compound & case & functional & ionization potential (IP) [eV] \\
\hline
HfTiSi2Te8 & ultrathin sheet & DFT-r2SCAN & 4.9 \\